First-principles data

Within transition-state theory on rev-vdW-DF2//r2SCAN+rVV10, the etch step (*Si)2(*SiH)Si• + CHF3(g) → (*Si)2(*SiH)SiF + CHF2(g) (the dangling bond taking F from CHF3) on Si(100)-(2×1), with one H on each dimer atom (1.18 nm² cell) (remark: r2SCAN+rVV10 missed its lab check on barriers; semilocal DFT tends to lower or remove radicals' barriers) is found to have a log10 of the rate of crossing the barrier in s⁻¹ (from the gas at 1 Torr, per free site, 25 °C) of -10.6, a log10 of the rate of crossing the barrier in s⁻¹ (from the gas at 1 Torr, per free site, 250 °C) of -4.8, a log10 of the rate of crossing the barrier in s⁻¹ (from the gas at 1 Torr, per free site, 600 °C) of -1.4, a log10 of the rate constant of crossing the barrier in s⁻¹ (from the adsorbed state, 25 °C) of -2.6 and a log10 of the rate constant of crossing the barrier in s⁻¹ (from the adsorbed state, 250 °C) of 4.1. The etch step (*N)2(*NH)SiF + H2O(g) → (*N)(*NH)SiF(OH) + *NH (H2O breaking the Si-N back bond (to *N)) on β-Si3N4(0001) with F and NH coverages of 6.0 and 6.0 nm⁻² (1.50 nm² cell) was studied in transition-state theory on HSE06-D3(BJ)//r2SCAN+rVV10 with a ωB97M-V cluster correction (remark: r2SCAN+rVV10 missed its lab check on barriers), where its log10 of the rate of crossing the barrier in s⁻¹ (from the gas at 1 Torr, per free site, 25 °C) equals -23.4, its log10 of the rate of crossing the barrier in s⁻¹ (from the gas at 1 Torr, per free site, 250 °C) equals -12.8, its log10 of the rate of crossing the barrier in s⁻¹ (from the gas at 1 Torr, per free site, 600 °C) equals -7.0, its log10 of the rate constant of crossing the barrier in s⁻¹ (from the adsorbed state, 25 °C) equals -19.5, its log10 of the rate constant of crossing the barrier in s⁻¹ (from the adsorbed state, 250 °C) equals -6.7 and its log10 of the rate constant of crossing the barrier in s⁻¹ (from the adsorbed state, 600 °C) equals 0.1. Within transition-state theory on RPBE//r2SCAN+rVV10, the etch step (*O)3Si(OSi(CH3)3) + H2O(g) → (*O)3Si(OH) + Si(CH3)3(OH)(g) (H2O replacing OSi(CH3)3) on silylated a-SiO2 (OSiMe3: 2.1 nm⁻², OH: 2.1 nm⁻²) (at the Si that starts bonded to O at 1.59, O at 1.61, O at 1.65 and O at 1.65 Å, whose 1.59 Å bond breaks, 1.45 nm² cell) (remark: r2SCAN+rVV10 missed its lab check on barriers; one patch of a glass that a learned potential made; one site of one small amorphous model) is found to have a log10 of the rate of crossing the barrier in s⁻¹ (from the gas at 1 Torr, per free site, 25 °C) of -20.1, a log10 of the rate of crossing the barrier in s⁻¹ (from the gas at 1 Torr, per free site, 250 °C) of -10.7 and a log10 of the rate of crossing the barrier in s⁻¹ (from the gas at 1 Torr, per free site, 600 °C) of -5.5. The etch step CH2F2(g) → CH2F (on 1 As) + F (on 1 Ga) (CH2F2 breaking its C-F bond) on (110) face of GaAs with no preadsorbed species (1.35 nm² cell) was studied in transition-state theory on HSE06-D3(BJ)//r2SCAN+rVV10 (remark: not checked against measurements), where its log10 of the rate of crossing the barrier in s⁻¹ (from the gas at 1 Torr, per free site, 25 °C) equals -10.6, its log10 of the rate of crossing the barrier in s⁻¹ (from the gas at 1 Torr, per free site, 250 °C) equals -5.3, its log10 of the rate of crossing the barrier in s⁻¹ (from the gas at 1 Torr, per free site, 600 °C) equals -2.2, its log10 of the rate constant of crossing the barrier in s⁻¹ (from the adsorbed state, 25 °C) equals -4.9, its log10 of the rate constant of crossing the barrier in s⁻¹ (from the adsorbed state, 250 °C) equals 2.3 and its log10 of the rate constant of crossing the barrier in s⁻¹ (from the adsorbed state, 600 °C) equals 6.1. Within transition-state theory on rev-vdW-DF2//r2SCAN+rVV10, the etch step (*Ge)2(*GeH)Ge(OH) + H2O(g) → (*Ge)2Ge(OH)2 + *GeH2 (H2O breaking the Ge-Ge dimer bond) on H-terminated Ge(100)-(2×1) (one H per dimer atom) (1.28 nm² cell) (remark: r2SCAN+rVV10 missed its lab check on barriers) is found to have a log10 of the rate of crossing the barrier in s⁻¹ (from the gas at 1 Torr, per free site, 25 °C) of -9.6, a log10 of the rate of crossing the barrier in s⁻¹ (from the gas at 1 Torr, per free site, 250 °C) of -4.5, a log10 of the rate of crossing the barrier in s⁻¹ (from the gas at 1 Torr, per free site, 600 °C) of -1.7, a log10 of the rate constant of crossing the barrier in s⁻¹ (from the adsorbed state, 25 °C) of -6.9, a log10 of the rate constant of crossing the barrier in s⁻¹ (from the adsorbed state, 250 °C) of 1.1 and a log10 of the rate constant of crossing the barrier in s⁻¹ (from the adsorbed state, 600 °C) of 5.3. Within transition-state theory on HSE06-D3(BJ)//r2SCAN+rVV10, the reaction N2H4(g) + H* → N2H3* + H2(g) (exchange with a surface group; the molecule's H atom bonds to the surface group's H atom, and the rest of the molecule stays on the surface) at a surface Ga atom on H-precovered GaN(0001) (H on three top atoms in four, 1.05 nm² cell) (remark: not checked against measurements) is found to have a log10 of the rate of crossing the barrier in s⁻¹ (from the gas at 1 Torr, per free site, 700 °C) of 3.6, a log10 of the rate of crossing the barrier in s⁻¹ (from the gas at 1 Torr, per free site, 900 °C) of 3.2, a log10 of the rate of crossing the barrier in s⁻¹ (from the gas at 1 Torr, per free site, 1100 °C) of 3.1, a log10 of the rate constant of crossing the barrier in s⁻¹ (from an intermediate, 700 °C) of 4.5, a log10 of the rate constant of crossing the barrier in s⁻¹ (from an intermediate, 900 °C) of 6.0 and a log10 of the rate constant of crossing the barrier in s⁻¹ (from an intermediate, 1100 °C) of 7.2. The reaction NH2N(CH3)2(g) → NH2* + N(CH3)2* (dissociative adsorption; NH2 goes to the Al rest atom and N(CH3)2 to the Al adatom) at an adatom and the nearest rest atom (bare Al and bare Al) on clean AlN(0001)-2×2 with Al adatoms (1.00 nm² cell) was studied in transition-state theory on RPBE//r2SCAN+rVV10 (remark: r2SCAN+rVV10 missed its lab check on barriers), where its log10 of the rate of crossing the barrier in s⁻¹ (from the gas at 1 Torr, per free site, 1600 °C) equals 2.2, its log10 of the rate constant of crossing the barrier in s⁻¹ (from the adsorbed state, 1100 °C) equals 12.0, its log10 of the rate constant of crossing the barrier in s⁻¹ (from the adsorbed state, 1350 °C) equals 12.2 and its log10 of the rate constant of crossing the barrier in s⁻¹ (from the adsorbed state, 1600 °C) equals 12.4. Within transition-state theory on rev-vdW-DF2//r2SCAN+rVV10, the ligand transfer F* + BCl3 → Cl* + BFCl2, which hands Cl to a top Sn atom (originally bonded to 6 F; already with 1 Cl in place of as many F) on SnF4(001) (1.65 nm² cell) (remark: r2SCAN+rVV10 missed its lab check on barriers; the products lie above the transition state) is found to have a log10 of the rate of crossing the barrier in s⁻¹ (from the gas at 1 Torr, per free site, 150 °C) of -5.3, a log10 of the rate of crossing the barrier in s⁻¹ (from the gas at 1 Torr, per free site, 250 °C) of -4.2, a log10 of the rate of crossing the barrier in s⁻¹ (from the gas at 1 Torr, per free site, 350 °C) of -3.4, a log10 of the rate constant of crossing the barrier in s⁻¹ (from the adsorbed state, 150 °C) of 3.5, a log10 of the rate constant of crossing the barrier in s⁻¹ (from the adsorbed state, 250 °C) of 4.9 and a log10 of the rate constant of crossing the barrier in s⁻¹ (from the adsorbed state, 350 °C) of 5.9. The reaction CCl4(g) → CCl3* + Cl* (dissociative adsorption; CCl3 goes to the As atom and Cl to the In atom) at a threefold atom at the trench's edge and the dimer atom that it bears (bare In and bare As) on clean β2(2×4)-reconstructed InAs(001) (2.96 nm² cell) was studied in transition-state theory on RPBE//r2SCAN+rVV10 (remark: r2SCAN+rVV10 missed its lab check on barriers; its electronic state is in doubt), where its log10 of the rate of crossing the barrier in s⁻¹ (from the gas at 1 Torr, per free site, 400 °C) equals -2.8, its log10 of the rate of crossing the barrier in s⁻¹ (from the gas at 1 Torr, per free site, 550 °C) equals -1.8 and its log10 of the rate of crossing the barrier in s⁻¹ (from the gas at 1 Torr, per free site, 700 °C) equals -1.0. Within transition-state theory on r2SCAN+rVV10, the reaction SiHCl3(g) + H* → SiHCl2* + HCl(g) (exchange with a surface group; the molecule's Si atom gives one of its own H atoms to the leaving group, and takes the surface's) at a surface Sn atom next to Ge on H-covered Ge(001)-2×1 (2.56 nm² cell) (remark: not checked against measurements) is found to have a log10 of the rate of crossing the barrier in s⁻¹ (from the gas at 1 Torr, per free site, 300 °C) of -10.2, a log10 of the rate of crossing the barrier in s⁻¹ (from the gas at 1 Torr, per free site, 400 °C) of -8.3, a log10 of the rate of crossing the barrier in s⁻¹ (from the gas at 1 Torr, per free site, 500 °C) of -6.9, a log10 of the rate constant of crossing the barrier in s⁻¹ (from an intermediate, 300 °C) of -1.9, a log10 of the rate constant of crossing the barrier in s⁻¹ (from an intermediate, 400 °C) of 0.3 and a log10 of the rate constant of crossing the barrier in s⁻¹ (from an intermediate, 500 °C) of 1.9. The reaction In(CH3)3(g) → In(CH3)2* + CH3* (dissociative adsorption; In(CH3)2 goes to the P atom and CH3 to the In atom) at two bonded surface atoms (bare In and bare P) on clean (110) InP (1.47 nm² cell) was studied in transition-state theory on RPBE//r2SCAN+rVV10 (remark: r2SCAN+rVV10 missed its lab check on barriers; a barrierless path may exist; a lower path may exist; other bonds change too), where its log10 of the rate of crossing the barrier in s⁻¹ (from the gas at 1 Torr, per free site, 550 °C) equals -1.8 and its log10 of the rate of crossing the barrier in s⁻¹ (from the gas at 1 Torr, per free site, 700 °C) equals -1.4. Within transition-state theory on RPBE//r2SCAN+rVV10, the etch step (*C)2(*CH)CH + H(g) → (*C)2CH2 + *CH• (H• breaking the C-C dimer bond) on diamond(100)-(2×1) with H on both atoms of every dimer, one each (1.01 nm² cell) (remark: r2SCAN+rVV10 missed its lab check on barriers; semilocal DFT tends to lower or remove radicals' barriers) is found to have a log10 of the rate of crossing the barrier in s⁻¹ (from the gas at 1 Torr, per free site, 25 °C) of -22.1, a log10 of the rate of crossing the barrier in s⁻¹ (from the gas at 1 Torr, per free site, 250 °C) of -10.3 and a log10 of the rate of crossing the barrier in s⁻¹ (from the gas at 1 Torr, per free site, 600 °C) of -4.0. Within transition-state theory on rev-vdW-DF2//r2SCAN+rVV10, the etch step NF3(g) → F (on 1 Zn) + NF2 (on 1 S) (NF3 breaking its N-F bond) on bare ZnS(110) (zinc-blende phase) (1.22 nm² cell) (remark: not checked against measurements) is found to have a log10 of the rate of crossing the barrier in s⁻¹ (from the gas at 1 Torr, per free site, 25 °C) of 0.2, a log10 of the rate of crossing the barrier in s⁻¹ (from the gas at 1 Torr, per free site, 250 °C) of 0.8, a log10 of the rate of crossing the barrier in s⁻¹ (from the gas at 1 Torr, per free site, 600 °C) of 1.4, a log10 of the rate constant of crossing the barrier in s⁻¹ (from the adsorbed state, 25 °C) of 8.6 and a log10 of the rate constant of crossing the barrier in s⁻¹ (from the adsorbed state, 250 °C) of 10.0. The reaction O-SnMe3* + H2O → O-SnMe2(OH)* + CH4 (co-reactant's ligand exchange; following O-H* + SnMe4 → O-SnMe3* + CH4; the grafted Sn is bonded to one O of the surface) on hydroxylated rutile SnO2(110), with 4.7 terminal OH and 4.7 bridging OH per nm² (1.29 nm² cell) was studied in transition-state theory on HSE06-D3(BJ)//r2SCAN+rVV10 (remark: r2SCAN+rVV10 missed its lab check on barriers; other bonds change too; sensitive to the slab's thickness), where its log10 of the rate of crossing the barrier in s⁻¹ (from the gas at 1 Torr, per free site, 100 °C) equals -10.0, its log10 of the rate of crossing the barrier in s⁻¹ (from the gas at 1 Torr, per free site, 200 °C) equals -7.7, its log10 of the rate of crossing the barrier in s⁻¹ (from the gas at 1 Torr, per free site, 300 °C) equals -6.1, its log10 of the rate of crossing the barrier in s⁻¹ (from the gas at 1 Torr, per free site, 400 °C) equals -5.0, its log10 of the rate constant of crossing the barrier in s⁻¹ (from the adsorbed state, 100 °C) equals -7.8 and its log10 of the rate constant of crossing the barrier in s⁻¹ (from the adsorbed state, 200 °C) equals -3.7. Within transition-state theory on RPBE//r2SCAN+rVV10, the reaction O-H* + WF6 → O-WF5* + HF (first ligand exchange) on β-Ga2O3(010), hydroxylated, terminal OH 5.8 nm⁻², bridging OH 5.8 nm⁻² (1.37 nm² cell) (remark: r2SCAN+rVV10 missed its lab check on barriers; a higher saddle may lie on the way; a lower path may exist) is found to have a log10 of the rate of crossing the barrier in s⁻¹ (from the gas at 1 Torr, per free site, 100 °C) of -10.8, a log10 of the rate of crossing the barrier in s⁻¹ (from the gas at 1 Torr, per free site, 200 °C) of -8.5, a log10 of the rate of crossing the barrier in s⁻¹ (from the gas at 1 Torr, per free site, 300 °C) of -6.9 and a log10 of the rate of crossing the barrier in s⁻¹ (from the gas at 1 Torr, per free site, 400 °C) of -5.8. Within transition-state theory on rev-vdW-DF2//r2SCAN+rVV10, the reaction H2S(g) → SH* + H* (dissociative adsorption; SH goes to the Ga atom and H to the P atom) at the two atoms of one dimer (bare Ga and bare P) on clean GaP(001)-2×4 with mixed dimers (2.36 nm² cell) (remark: r2SCAN+rVV10 missed its lab check on barriers) is found to have a log10 of the rate of crossing the barrier in s⁻¹ (from the gas at 1 Torr, per free site, 400 °C) of 4.0, a log10 of the rate of crossing the barrier in s⁻¹ (from the gas at 1 Torr, per free site, 550 °C) of 3.8, a log10 of the rate of crossing the barrier in s⁻¹ (from the gas at 1 Torr, per free site, 700 °C) of 3.7, a log10 of the rate constant of crossing the barrier in s⁻¹ (from the adsorbed state, 400 °C) of 10.6, a log10 of the rate constant of crossing the barrier in s⁻¹ (from the adsorbed state, 550 °C) of 10.9 and a log10 of the rate constant of crossing the barrier in s⁻¹ (from the adsorbed state, 700 °C) of 11.1.